CaCu₂SiAs in I4mm / PET-OMat-S (machine-learned potential) / heat of formation: -0.5 eV/atom
LuSc₃S₄F₄ in I4mm / DFT (PBEsol) / heat of formation: -2.8 eV/atom
In₃GaNAs₃ in P3m1 / MS-B86bl / heat of formation: 0.0 eV/atom
Al₄TiSnO₁₀ in Amm2 / BEEF-vdW / heat of formation: -2.8 eV/atom